Computed values

At the r2SCAN+U level, Mn<sub>3</sub>Cr<sub>2</sub>Ti(PO<sub>4</sub>)<sub>6</sub> (space group P1) shows a magnetic moment of 0.2 μB per atom. At the r2SCAN+rVV10 level, sodium protactinium uranium telluride (Na<sub>3</sub>PaU<sub>2</sub>Te<sub>6</sub>) (space group C2/m) shows a magnetic moment of 0.0 μB per atom.